Simulation summary

Crystal  Symmetry  Case  Functional  Remark  Formation enthalpy [eV]
ZnTiN2  I-42d  neutral Zn-on-N antisite, 40-atom cell, from the pure elements  MACE-MPA-0+D3(BJ) (machine-learned potential)  -  3.87
La2CdZnAs2O2  P-4m2  neutral As-on-Zn antisite, 32-atom cell, from the pure elements  MACE-MPA-0+D3(BJ) (machine-learned potential)  -  1.63
cubic Mg2Th  Fd-3m, #227  B_i⁰ defect, 24-atom cell, Mg-rich  DFT (r2SCAN)  -  1.05
HfCuAl5  P4/mmm  neutral Cu-on-Hf antisite, 28-atom cell, from the pure elements  hybrid DFT (HSE06)  doubtful: it includes the strain energy of another functional's geometry  1.34